We ran PET-OMat-S (machine-learned potential) on rhombohedral Al2RuFeO6 (R3, rhombohedral) and found that its compression modulus is 180 GPa.
We ran DFT (PBEsol) on rhombohedral InAlPSb (R3m, rhombohedral) and found that its compression modulus is 59 GPa.
When trigonal InGaP2 (P3m1, trigonal) is calculated with DFT (PBE), the compression modulus is 65 GPa.
We ran DFT (PBEsol) on trigonal In3ScN4 (P3m1, trigonal) (on the lattice of In3AlN4) and found that its compression modulus is 183 GPa.
We ran MACE-MPA-0 (machine-learned potential) on LuIn3 (Pm-3m) (on the lattice of LaIn3) and found that its compression modulus is 25 GPa.
When monoclinic VMo3N4 (P2/m, monoclinic) is calculated with PET-MAD-S 1.6 (machine-learned potential), the compression modulus is 286 GPa.
When tetragonal Rb2IBr (P4/mmm, tetragonal) (on the lattice of Cs2IBr) is calculated with PBE+D3, the compression modulus is 8 GPa.
We ran r2SCAN meta-GGA on Cu2InGaO4 (P-3m1) and found that its compression modulus is 153 GPa.